Crystal & Symmetry & Theory & L* (CIELAB colour) & a* coordinate in CIELAB color space & CIE 1976 b* coordinate & CIE 1976 a,b chroma \\
\hline
Fe$_{3}$Al intermetallic & P4/mmm, #123 & r²SCAN & 78 & 0.00 & 0.00 & 1 \\
RhPt$_{4}$Zn$_{5}$ intermetallic & P4/mmm, #123 & r²SCAN & 80 & 0.00 & 8 & 8 \\
Zr$_{2}$Pt$_{4}$Al$_{3}$ intermetallic & Cmce, #64 & r²SCAN & 75 & 5 & 3 & 6 \\
La$_{2}$Pd$_{3}$PtGa$_{4}$ intermetallic & P$\bar{4}$m2, #115 & r²SCAN & 81 & -1 & 13 & 13 \\
BaLaAg$_{2}$ intermetallic & P4/mmm, #123 & r²SCAN & 72 & 1 & 2 & 2 \\
SrEuTe$_{2}$ (strontium europium telluride) & R$\bar{3}$m, #166 & r2SCAN+rVV10 & 53 & 0.00 & -8 & 8 \\
Sc$_{6}$MgPt$_{5}$ intermetallic & Immm, #71 & r²SCAN & 72 & 6 & 16 & 17 \\
TaNb$_{4}$Si$_{3}$ (tantalum niobium silicide) & I4/mcm, #140 & r²SCAN & 78 & 0.00 & 2 & 2 \\